DFT results

## Si(100)-(2×1), with one Cl on each dimer atom, etch step Cl2(g) → Cl (held as an anion, near the surface but with no covalent bond to it) + Cl (on the site's own Si and its neighbour Ge), with the surface's Si-Ge (the named bond) parted (the first reaction of Cl2 near the Si-Ge dimer bond of (*Ge)2(*GeCl)SiCl; Ge in place of three of the site's Si neighbours), 1.18 nm² cell
rev-vdW-DF2//r²SCAN+rVV10 results
remark: not checked against measurements
reactant adsorption energy before reaction (negative means binding): -0.19 eV
energy of reaction, separated reactants to product: -0.14 eV

## otherwise H-passivated 4H-SiC(0001) surface with bilayer-high steps, reaction C2H4(g) → C2H4* (addition to dangling bonds; one C atom bonds to each site) at an atom of a step's edge and the lower terrace's nearest (bare C and bare Si), 2.62 nm² supercell
HSE06-D3(BJ)//r²SCAN+rVV10 results
remark: not checked against measurements
reactant adsorption energy (negative if bound): -0.31 eV
product energy referenced to the separated reactants: -4.19 eV

## NH2- and H-covered AlN(10-10), each outermost Al bearing one NH2 and each outermost N one H, reaction N-AlMe(OiPr)* + H → N-AlMe* + iPrOH (ligand's removal by a hydrogen atom; following N-H* + AlMe2(OiPr) → N-AlMe(OiPr)* + CH4; the grafted Al is bonded to one N and one NH2 of the surface), 0.93 nm² supercell
r²SCAN+rVV10 results
remark: not checked against measurements
reactant adsorption energy (negative if bound): -0.29 eV
energy of reaction between isolated reactants and isolated products: 0.69 eV
reaction energy to the adsorbed product state, referenced to the separated reactants, before desorption: 0.33 eV
energy of desorption of the gaseous product: 0.35 eV

## β-Si3N4(0001) surface with 6.0 NH2 groups and 6.0 NH groups per nm², etch step (*N)2(*NH)SiF + HF(g) → (*N)2SiF2···*NH2 (HF adding across the Si-N back bond (to *NH); biaxially strained by +4%), cell area 1.62 nm²
rev-vdW-DF2//r²SCAN+rVV10 results
remark: not checked against measurements
E_ads of the reactant (negative if bound): -0.67 eV
relative energy of the product (separated reactants = 0): 0.11 eV
ΔE_r for the best of the sites examined (separated reactants to product): 0.01 eV

## monolayer MoS2, etch step ClF3(g) → ClF2 (near the surface, with no covalent bond to it) + F (on 1 S), where the ClF2 is held as an anion (ClF3 breaking its Cl-F bond), 1.40 nm² supercell
RPBE//r²SCAN+rVV10 results
remark: not checked against measurements
reactant adsorption energy before reaction (negative means binding): 0.07 eV
energy of reaction, separated reactants to product: 0.18 eV

## OH-covered a-InGaZnO4 with 6.9 OH nm⁻², reaction O-GaMe2* + H2O → O-GaMe(OH)* + CH4 (co-reactant's ligand exchange; following O-H* + GaMe3 → O-GaMe2* + CH4; the grafted Ga is bonded to two O of the surface), 1.16 nm² supercell
ωB97M-V//r²SCAN+rVV10 results
remark: not checked against measurements; one patch of a glass that a learned potential made
reactant adsorption energy (negative if bound): -0.94 eV
best-site reaction energy including product desorption, from separated reactants to separated products (best of the sites found): -1.28 eV

## hydroxylated α-cristobalite SiO2(101) (single silanols, 4.9 OH/nm²), reaction O-H* + SiH2(NHtBu)2 → O-SiH(NHtBu)2* + H2 (first ligand exchange), cell area 1.63 nm²
HSE06-D3(BJ)//r²SCAN+rVV10 with a ωB97M-V cluster correction results
remark: not checked against measurements
E_ads before reaction (negative = bound): -1.21 eV
E(separated products) − E(separated reactants): -2.14 eV
ΔE_rxn from separated reactants to products still adsorbed on the surface: -2.20 eV
volatile by-product desorption energy: 0.06 eV

## Ge(111):Cl (1 Cl per top Ge), etch step (*Ge)3GeCl + NH3(g) → (*Ge)3Ge(NH2) + HCl(g) (NH3 replacing Cl), cell area 1.25 nm²
r²SCAN+rVV10 results
remark: not checked against measurements
E_ads of the reactant (negative if bound): -0.14 eV

## stepped silicon (001)-(2×1) surface, rebonded SB edge structure, all other surface sites capped by H, reaction GeH4(g) → GeH3* + H* (dissociative adsorption) at two neighbouring rebonded atoms at a step's foot (bare Ge and bare Ge), 4.73 nm² supercell
rev-vdW-DF2//r²SCAN+rVV10 results
remark: not checked against measurements
reactant adsorption energy (negative if bound): -0.45 eV
product energy referenced to the separated reactants: -1.97 eV

## fluorinated anatase TiO2(101), with 5.2 terminal F and 5.2 bridging F per nm², etch step *TiF2 + HCl(g) → *TiF2-Cl + H (on 1 F) (HCl splitting its H-Cl bond), 1.16 nm² cell
HSE06-D3(BJ)//r²SCAN+rVV10 results
remark: not checked against measurements
E_ads of the reactant (negative if bound): -0.23 eV
energy of the same dissociation (from the separated reactants to its lowest product found, which may be bonded otherwise than in the equation): 0.90 eV

## bare bixbyite In2O3(111), reaction Hf(NMe2)4 → Hf(NMe2)3* + NMe2* (dissociative adsorption), 1.78 nm² cell
RPBE//r²SCAN+rVV10 results
remark: not checked against measurements
reactant adsorption energy (negative if bound): 0.12 eV

## clean ruthenium (0001) surface, reaction Ru(dmbd)(CO)3 → C9H9O3Ru* + H* (dissociative adsorption; dmbd = 2,3-dimethylbutadiene), 1.01 nm² supercell
r²SCAN+rVV10 results
remark: not checked against measurements
reactant adsorption energy (negative if bound): -3.99 eV